{"formula": "missing O atom with N added, near the boundary of amorphous Al2O3 on amorphous InGaZnO4", "case": "1.6 Å from interface 2 on the amorphous InGaZnO4 side", "xc": "HSE06", "remark": "one site in one model; not checked against measurements", "binding energy Eb referenced to an isolated N atom, positive for a bound state, with the defect charge unchanged at 0 [eV]": 3.58}
{"formula": "missing O atom with N added, near the boundary of amorphous SiO2 on amorphous InGaZnO4", "case": "0.3 Å from interface 1 on the amorphous SiO2 side", "xc": "r²SCAN", "remark": "one site in one model; includes a wider rearrangement of the stack; not checked against measurements", "binding energy Eb referenced to an isolated N atom, positive for a bound state, with the defect charge unchanged at +1 [eV]": 4.62}
{"formula": "missing O atom with N added, near the boundary of amorphous Al2O3 on amorphous InGa3Zn2O8", "case": "0.8 Å from interface 2 on the amorphous InGa3Zn2O8 side", "xc": "HISS", "remark": "one site in one model; not checked against measurements", "binding energy Eb referenced to an isolated N atom, positive for a bound state, with the defect charge unchanged at 0 [eV]": 5.20}